## LaIn2BiTe2S2 (P2/m)
PET-OMat-S (machine-learned potential) results
remark: doubtful: the cell and its end members may not have kept one structure
energy of mixing ΔE$_{mix}$ (reference states: LaIn$_2$BiTe$_4$ and LaIn$_2$BiS$_4$, both in space group P2/m): 19.77 meV/atom